Calculated properties

Calculations on Sr3AlNbO7 (I4mm) (+0.5% biaxial strain in the (001) plane) with MACE-MPA-0 (machine-learned potential) yield an energy difference ΔE with respect to the unstrained lattice of 0.388 meV per atom and a mean in-plane stress (negative in compression) of 0.906 GPa.
Calculations on Hg2AsF (P-6m2, No. 187) (under biaxial strain of +1.5% in the (0001) plane) with PET-OMat-S (machine-learned potential) yield an energy difference ΔE with respect to the unstrained lattice of 2.932 meV per atom and a mean in-plane stress (negative in compression) of 1.276 GPa.
Calculations on ScPb2NbO6 (Amm2, No. 38) ((100) plane strained biaxially by -4.5%, remaining dimensions unchanged) with DFT (PBE) yield an energy difference ΔE with respect to the unstrained lattice of 44.21 meV per atom and a mean in-plane stress (negative in compression) of -12.49 GPa.
With PET-OMat-S (machine-learned potential), we obtain for ordered PtS0.75Se0.75Te0.5 (Pm, No. 6) (ε_[010] = -1.6%, uniaxial) (remark: doubtful: it relaxed to a cell whose proportions differ from the given one's by over 8%) an energy difference ΔE with respect to the unstrained lattice of 1.674 meV per atom and an applied uniaxial stress (σ > 0 for tension) of -1.493 GPa.
Calculations on MnNbSi2 (P21, No. 4) (ε_[010] = +0.8%, uniaxial) with MACE-MPA-0 (machine-learned potential) yield an energy difference ΔE with respect to the unstrained lattice of 0.678 meV per atom and an applied uniaxial stress (σ > 0 for tension) of 1.877 GPa.
Calculations on W2MoO9 (Cmmm) (+2% biaxial strain in the (001) plane) with DFT (PBE) (remark: doubtful) yield an energy difference ΔE with respect to the unstrained lattice of 15.40 meV per atom.
With DFT-LDA, we obtain for ordered NbWSe3.5Te0.5 (Cm, No. 8) ((100) plane strained biaxially by +3%, remaining dimensions unchanged) an energy difference ΔE with respect to the unstrained lattice of 23.36 meV per atom and a mean in-plane stress (negative in compression) of 5.677 GPa.
Calculations on WTiCN (P-3m1, No. 164) (under biaxial strain of +1.5% in the (0001) plane) with SevenNet-l3i5 (machine-learned potential) yield an energy difference ΔE with respect to the unstrained lattice of 8.224 meV per atom and a mean in-plane stress (negative in compression) of 8.330 GPa.
With MACE-MPA-0 (machine-learned potential), we obtain for SrHfO3 (Cmcm, No. 63) (+1% uniaxial deformation along [100], cell otherwise fixed) an energy difference ΔE with respect to the unstrained lattice of 1.214 meV per atom and an applied uniaxial stress (σ > 0 for tension) of 2.755 GPa.
Calculations on ordered In0.75Ga0.25Se0.5S0.5 (P3m1, No. 156) (under biaxial strain of +3% in the (0001) plane) with PBE+D3(BJ) yield an energy difference ΔE with respect to the unstrained lattice of 11.29 meV per atom and a mean in-plane stress (negative in compression) of 2.292 GPa.
With DFT (PBEsol), we obtain for Ti6VSiC4 (P-6m2) (+3% biaxial strain in the (10-10) plane) (remark: doubtful) an energy difference ΔE with respect to the unstrained lattice of 22.87 meV per atom.
With DFT (PBEsol), we obtain for Li8ZrO6 (R-3) (+3.6% shear strain between [11-20] and [1-100]) an energy difference ΔE with respect to the unstrained lattice of 2.266 meV per atom and a tangential stress of 2.279 GPa.
Calculations on BiPF10 (P-1, No. 2) ((010) plane strained biaxially by +3%, remaining dimensions unchanged) with PBE+D3(BJ) yield an energy difference ΔE with respect to the unstrained lattice of 1.823 meV per atom and a mean in-plane stress (negative in compression) of 0.714 GPa.
Calculations on TiHfCN (P4/mmm, No. 123) (under biaxial strain of +0.75% in the (001) plane) with MACE-MPA-0 (machine-learned potential) yield an energy difference ΔE with respect to the unstrained lattice of 2.523 meV per atom and a mean in-plane stress (negative in compression) of 4.804 GPa.
Calculations on α-Ti (P63/mmc, No. 194) (ε_[0001] = +1.5%, uniaxial) with GFN1-xTB (tight binding) yield an energy difference ΔE with respect to the unstrained lattice of 2.862 meV per atom and an applied uniaxial stress (σ > 0 for tension) of 2.393 GPa.
With DFT (PBE), we obtain for wurtzite Si0.5Ge0.5 (under biaxial strain of +2.4% in the (10-10) plane) an energy difference ΔE with respect to the unstrained lattice of 13.46 meV per atom and a mean in-plane stress (negative in compression) of 3.899 GPa.